Computed values

Within DFT (r2SCAN), PtNi₂IrSc₂ in C2/c ([001]–[010] shear strain: +3.38%) is found to have a N(E) within ~0.4 eV of EF of 0.819 states/eV per atom, an E_strained − E_unstrained of 4.191 meV atom⁻¹ and a σ_shear of 2.603 GPa.